Simulation summary

Crystal & Case & Theory & Remark & Electronic dielectric constant in the basal plane & out-of-plane optical dielectric constant (parallel to c) \\
\hline
w-GaN:B with B at 8.33% of cation sites & (0001) film at 0% biaxial strain, one quasi-random Ga44B4N48 cell & DFT (PBEsol) & the same calculation in r2SCAN+rVV10 missed its lab check & 5.82 & 6.01 \\
wurtzite AlN with Nd on 16.7% of the cation sites & stress-free, one quasi-random Al40Nd8N48 cell & DFT-LDA & the same calculation in r2SCAN+rVV10 missed its lab check & 5.42 & 5.53 \\
wurtzite AlN alloyed with La at 25% of cation sites, where La-containing and La-free basal cation planes alternate & stress-free, Al36La12N48 cell & HSE06 hybrid DFT & the same calculation in r2SCAN+rVV10 missed its lab check & 5.47 & 5.13 \\
w-AlN:La with La at 8.33% of cation sites & (0001) film at -1% biaxial strain, one quasi-random Al44La4N48 cell & r2SCAN+rVV10 & this method missed its lab check & 4.66 & 4.83 \\